Computed values

Crystal  System  Functional  Remark  Net Mo growth per cycle (300 °C) [atoms/nm²]
thermal ALD of Mo on Mo(110) using MoOCl$_3$ and B$_2$H$_6$  doses: 10 Pa for 2 s then 100 Pa for 10 s, with 5 s purges  a mean-field microkinetic model on optB88-vdW//rev-vdW-DF2 (worse than guessing on published processes)  this model missed its lab check; self-limited growth, with solid B2O3 favoured  19